First-principles data

* O6RbRuTe [Imma, orthorhombic], transition: Néel: r2SCAN fit to orders, Monte Carlo Néel temperature from energy mapping 115 K
* F3Fe2O [P21, monoclinic]: r2SCAN+U fit to orders, Monte Carlo Néel temperature from energy mapping 229 K